DFT results

Formula, Space group, Functional, Bulk modulus K [GPa]
Fe2GaGe, Fm-3m, DFT (PBEsol), 209
ScSb2SeS3Br, Cm, DFT (PBEsol), 31
Mg2SiGeO6, C2/m, rigid-ion Morse (force field), 203
K4Au4SeS3, Pm, DFT (PBEsol), 13
ScZrAu6, P4/mmm, DFT (PBEsol), 147
Sr2FeO2F2, I4/mmm, MACE-MPA-0 (machine-learned potential), 80
InAl3P2Sb2, Cmm2, PET-OMAD-S (machine-learned potential), 61
SrCaAuP, F-43m, N12, 52
La3Tl2Ga, P-3m1, r2SCAN meta-GGA, 53
hafnium zirconate, Cmmm, DFT (PBEsol), 220
Heusler TiPd2In, -, PET-OMat-S (machine-learned potential), 138
Ag2SnS2Te, Cmc2_1, SevenNet-0+D3(BJ) (machine-learned potential), 51
Ga6AlSb7, R3m, PET-MAD-S 1.6 (machine-learned potential), 49
Sn3P4, P-43m, PET-OMat-S (machine-learned potential), 39
Ta2RuAl3, R-3m, DFT (PBEsol), 192
CdZr3N, Pmmm, DFT (PBEsol), 121